Computed values

Q: What does B2GP-PLYP-D3(BJ)//ωB97X-D3(BJ) give for the gas-phase ion-pair formation e⁻ + Ru(tBu-dad) → Ru⁺ + tBu-dad⁻ + e⁻ (tBu-dad: 1,4-di-tert-butyl-1,4-diazabutadiene) (remark: not checked against measurements; a ground state's spin is unsure; an atom's spin-orbit lowering may be too small)?
A: The minimum energy thermochemically required for the reaction at 0 K is 9.56 eV.

Q: What does RPBE give for the asymmetric 46.4° grain boundary (12 -11 5)/(16 -3 -5) (Σ29) in fcc Rh (remark: not checked against measurements)?
A: The interfacial energy of the grain boundary is 1.41 J m-2.

Q: What does optB88-vdW//rev-vdW-DF2 give for the reaction cyclo[CH(SiH)CHCHCHCH]* → (Cp)* + SiH* on Si-terminated hexagonal MoSi2(10-11) (remark: not checked against measurements)?
A: The ΔE$_{rxn}$ (species adsorbed separately) is 0.32 eV.

Q: What does LDA give for TiO$_2$:Y (rutile, 2 Y_Ti + 1 V_O in 8 f.u.) (lowest-energy configuration sampled, (001) thin film at -2% biaxial epitaxial strain, space group C2, axes referred to ideal rutile with a ≤ b) (remark: not checked against measurements; its symmetry isn't settled)?
A: The a-axis length is 4.610 Å, the unit-cell dimension b is 4.610 Å, the c-axis lattice constant is 3.148 Å, the cell volume per formula unit is 33.28 Å^3 and the max. cell-angle deviation from 90° is 5.9 °.

Q: What does PBEsol give for a 4-atom Bi cluster on the bare (001) surface of tetragonal, β-Mo$_2$N-type W$_2$N (without surface reaction) (remark: the same calculation in r2SCAN+rVV10 missed its lab check; the surface is metastable, as it has a lower form)?
A: The energy of the heaped or upright form less the flat-lying form is 3.43 eV.

Task: estimate the RPBE//rev-vdW-DF2 result for HCl adsorbed on the Ru(0001) surface precovered with 6.9 × 10^14 Cl atoms/cm² (periodic surface cell of 1.02 square nanometres) (remark: the same calculation in rev-vdW-DF2 missed its lab check on clean surfaces; an adsorbed state may be short-lived; it binds differently on the clean surface).
Answer: change in adsorption energy relative to the clean surface (positive = weaker binding) -0.10 eV

Q: What does LAK with a full core hole on r²SCAN geometries give for an O atom (neighbours In at 2.06 Å (which has 4 O), In at 2.21 Å (4 O), In at 2.24 Å (5 O); 2.84 Å from the defect) at an O vacancy (charge 0; the missing O was bonded to 3 In; nearest metals In at 1.7 Å, In at 2.0 Å, In at 2.6 Å, In at 3.8 Å and In at 3.8 Å) in am-In$_2$O$_3$ (broadening of 1 eV, energy axis shifted so the ZnO peak matches experiment) (remark: such values missed their lab check; a learned potential made the glass; it may ionize in a larger cell)?
A: The position of the 5th of 6 absorption peaks at the O K edge is 542.5 eV and the position of the 6th of 6 absorption peaks at the O K edge is 546.7 eV.

Task: estimate the r²SCAN-D4//ωB97X-D3(BJ) result for the removal of one oxygen atom from an isolated SnO$_2$ molecule to leave SnO (remark: not checked against measurements).
Answer: bond cleavage energy at 0 K 2.61 eV